First-principles data

Task: estimate the SCAN result for a Sb-for-Si substitution (Sb_Si) (site 4 of 8) in TaTi2ZrSi8 (space group Pmm2) (dopant: Sb, 12.5%).
Answer: density of states within about 0.4 eV of the Fermi level 0.438 states/eV per atom

Task: estimate the PBE result for Si substituting for Al in Ta3AlC2 (space group P63/mmc) (1 in 8).
Answer: density of states within about 0.4 eV of the Fermi level 0.211 states/eV per atom

Task: estimate the PBE+D3 result for a P-for-C substitution (P_C) in Si2CGe (space group P63mc) (on 1 of 8 sublattice sites).
Answer: density of states within about 0.4 eV of the Fermi level 0.185 states/eV per atom

Task: estimate the PBEsol result for the (11-20) surface of NiAs-type NiBi (space group P63/mmc) (6.2 Å film).
Answer: density of states within about 0.4 eV of the Fermi level 0.784 states/eV per atom

Q: What does rSCAN give for neutral N at an interstitial site (N_i) in tetragonal WSi2 (space group I4/mmm) (27-atom supercell)?
A: The density of states within about 0.4 eV of the Fermi level is 0.137 states/eV per atom.

Task: estimate the LAK result for Ti2BaAs2O (space group P4/mmm).
Answer: density of states within about 0.4 eV of the Fermi level 0.529 states/eV per atom

Q: What does SCAN give for a Ga-for-Ni substitution (Ga_Ni) in Al3NiPt (space group P3m1) (on 1 of 6 sublattice sites)?
A: The density of states within about 0.4 eV of the Fermi level is 0.208 states/eV per atom.

Task: estimate the r2SCAN result for a neutral Ni-site vacancy (V_Ni) in fluorite-type NiSi2 (24-atom supercell).
Answer: density of states within about 0.4 eV of the Fermi level 0.251 states/eV per atom